First-principles data

| Crystal | Space group | Method | Static relative permittivity | observed |
|---|---|---|---|---|
| LiIO3 | P63 | DFT (LDA) | 9.7 | static permittivity 6.6 (for longitudinal-wave transducer element) |